Simulation summary

clean Ru(0001), adsorbed product of the step Ta(NMe2)5 → Ta(NMe2)4* + NMe2*, θ = 0.99 nm⁻² | r²SCAN on r²SCAN+rVV10 geometries (remark: the product may have lower forms) | work function (WF) of the surface with the adsorbed species: 2.84 eV
bare Mo(110), adsorbed product of the step EtSH → SEt* + H* (EtSH dissociates at a bond to H), coverage 0.89 per nm² | r²SCAN on r²SCAN+rVV10 geometries (remark: the product may have lower forms) | work function (WF) of the surface with the adsorbed species: 3.91 eV
(2×2) phase of fcc-site O on Ir(111) at 1/4 ML coverage, intact adsorbed TiCl4, θ = 0.98 nm⁻² | r²SCAN on r²SCAN+rVV10 geometries | work function (WF) of the surface with the adsorbed species: 6.04 eV
clean Rh(111), intact adsorbed SiMe3Cl, θ = 1.01 nm⁻² | r²SCAN on r²SCAN+rVV10 geometries (remark: at best metastable, as a reacted form is lower) | work function (WF) of the surface with the adsorbed species: 3.93 eV
bare RuAl(110), intact adsorbed H2, coverage 1.00 per nm² | r²SCAN on r²SCAN+rVV10 geometries (remark: partly dissociated, with a bond stretched by over 18%) | work function (WF) of the surface with the adsorbed species: 4.63 eV